First-principles data

1. rhombohedral K6NbSbSe8 [R3, no. 146]: r2SCAN+rVV10 (remark: doubtful: it includes the strain energy of another functional's geometry) energy relative to the composition-weighted average of K3SbSe4 and K3NbSe4 in their R3c forms -3.470 meV per atom